## In-Ga-Zn oxide (amorphous, 2:1:1 metal atomic ratio), In atom (bonded to 5 O at 2.05 to 2.20 Å), defect-free, quenched sample 1
HSE06 on r2SCAN geometries results
remark: such values missed their lab check, which had only other elements; a learned potential made the glass
quadrupole coupling C_Q of ¹¹⁵In: 239 MHz

## non-crystalline InGaZnO4, In atom (bonded to 6 O; 2.74 Å from the defect) at interstitial H (charge -1; as a hydroxyl; nearest metals In at 2.6 Å, Zn at 2.6 Å, Ga at 2.7 Å, In at 2.7 Å and In at 2.7 Å)
HSE06 on r2SCAN geometries results
remark: such values missed their lab check, which had only other elements; a learned potential made the glass; metals trap two of the electrons, and in HSE06 such forms are almost never as stable as charge +1
quadrupole coupling C_Q of ¹¹⁵In: -200 MHz

## non-crystalline In2O3, In atom (bonded to 5 O; to 7 O without the defect; 2.38 Å from the defect) at interstitial H (charge -1; as a hydroxyl; nearest metals In at 2.4 Å, In at 2.5 Å, In at 2.6 Å, In at 2.8 Å and In at 3.1 Å)
r²SCAN results
remark: such values missed their lab check, which had only other elements; a learned potential made the glass; the structure isn't a minimum in HSE06; metals trap two of the electrons, and in HSE06 such forms are almost never as stable as charge +1; includes a lasting rearrangement of the glass
quadrupole coupling C_Q of ¹¹⁵In: -191 MHz
field-gradient asymmetry η: 0.78

## amorphous indium gallium oxide with an atomic In:Ga ratio of 1:5, In atom (with a share of the trapped electrons; neighbours O at 2.09, 2.12 and 2.19 Å; nearest metal Ga at 2.48 Å; 2.64 Å from the defect) at interstitial H (charge -1; as a hydroxyl; nearest metals Ga at 2.3 Å, Ga at 2.4 Å, In at 2.6 Å, Ga at 2.8 Å and Ga at 3.0 Å)
r²SCAN results
remark: such values missed their lab check, which had only other elements; a learned potential made the glass; metals trap two of the electrons, and in HSE06 such forms are almost never as stable as charge +1
quadrupole coupling C_Q of ¹¹⁵In: -399 MHz
field-gradient asymmetry η: 0.87

## In-Ga-Zn oxide (amorphous, 5:1:3 metal atomic ratio), In atom (bonded to 5 O; 2.09 Å from the defect) at an O vacancy (charge +2; the missing O was bonded to 4 In; nearest metals In at 2.1 Å, In at 2.4 Å, In at 2.5 Å, In at 2.6 Å and Zn at 3.7 Å)
LAK on r2SCAN geometries results
remark: such values missed their lab check, which had only other elements; a learned potential made the glass
quadrupole coupling C_Q of ¹¹⁵In: 193 MHz

## amorphous indium gallium oxide with an atomic In:Ga ratio of 1:1, In atom (bonded to 5 O; 3.30 Å from the defect) at interstitial H (charge -1; as H on metal; nearest metals Ga at 1.6 Å, In at 1.8 Å, Ga at 3.3 Å, In at 3.3 Å and In at 3.5 Å)
r²SCAN results
remark: such values missed their lab check, which had only other elements; a learned potential made the glass; usually not the lowest form at this charge; includes a lasting rearrangement of the glass
quadrupole coupling C_Q of ¹¹⁵In: 349 MHz
field-gradient asymmetry η: 0.23

## amorphous In-Ga-Zn oxide (In:Ga:Zn = 5:1:6), In atom (bonded to 7 O; 3.91 Å from the defect) at an O vacancy holding two H (charge +2; as one H on metal and a hydroxyl; the missing O was bonded to 1 In and 3 Zn; nearest metals Zn at 1.8 Å, In at 2.0 Å, Zn at 2.4 Å, Zn at 2.4 Å and In at 3.6 Å)
HSE06 on r2SCAN geometries results
remark: such values missed their lab check, which had only other elements; a learned potential made the glass; includes a lasting rearrangement of the glass
quadrupole coupling C_Q of ¹¹⁵In: 192 MHz

## amorphous indium gallium oxide with an atomic In:Ga ratio of 2:1, In atom (bonded to 5 O at 2.09 to 2.27 Å), defect-free, quenched sample 1
r2SCAN with semicore states results
remark: such values missed their lab check, which had only other elements; a learned potential made the glass
quadrupole coupling C_Q of ¹¹⁵In: 262 MHz